With r²SCAN, we obtain for α-NaCuPO4 a mean on-site interatomic force constant (IFC) for Na of 45 N/m, a mean on-site interatomic force constant (IFC) for Cu of 209 N/m, a mean on-site interatomic force constant (IFC) for P of 970 N/m and a mean on-site interatomic force constant (IFC) for O of 329 N/m.

Calculations on Pt2VS6 [P-1] with r²SCAN+rVV10 yield a mean on-site interatomic force constant (IFC) for Pt of 338 N/m, a mean on-site interatomic force constant (IFC) for V of 165 N/m and a mean on-site interatomic force constant (IFC) for S of 160 N/m.